{"compound": "aluminium (Al)", "space_group": "Fm-3m", "system": "random substitution of aluminum by zirconium, N_defects/N_sites = 5.8/100", "method": "r2SCAN on PBEsol geometries", "approximate relative contribution of aluminum to the PDOS at EF [%]": 69, "approximate relative contribution of zirconium to the PDOS at EF [%]": 31}
{"compound": "wolfram (W)", "space_group": "Im-3m", "system": "random substitution of tungsten by germanium, N_defects/N_sites = 12.0/100", "method": "r2SCAN on PBEsol geometries", "approximate relative contribution of tungsten to the PDOS at EF [%]": 96, "approximate relative contribution of germanium to the PDOS at EF [%]": 4}